First-principles data

| Formula | Case | Functional | Remark | Result |
|---|---|---|---|---|
| non-crystalline SiO₂ carrying 4.1 OH per nm² of surface | O atom (in C8H20HfO4; bonded to C and Hf, and to Si of the surface) of reacted Hf(OEt)4 (split into C6H15HfO3 (on O) and C2H5O (on Si)), areal coverage of 0.34 per square nanometer | r²SCAN ΔSCF on r²SCAN+rVV10 geometries | its lab check passed, but had no case like this; one small patch, and a learned potential made the glass; the surface is metastable, as it has a lower form; other products may be lower | O 1s binding energy (referenced to the vacuum level of the adsorbate-free surface, calibrated to one measured line) 538.32 eV; XPS chemical shift of O 1s from the substrate component 0.12 eV; O 1s initial-state shift vs. the substrate line 0.29 eV; O 1s XPS shift due to final-state effects, measured from the substrate's own peak -0.17 eV |
| non-crystalline Al₂O₃ carrying 7.2 fluorine atoms per nm² of surface | O atom (bonded to H and C, and to Al of the surface) of intact adsorbed iPrOH, areal coverage of 0.90 per square nanometer | HSE06 ΔSCF on r²SCAN+rVV10 geometries | its lab check passed, but had no case like this; one small patch, and a learned potential made the glass; the surface is metastable, as it has a lower form | O 1s binding energy (referenced to the vacuum level of the adsorbate-free surface, calibrated to one measured line) 540.79 eV; XPS chemical shift of O 1s from the substrate component 3.08 eV |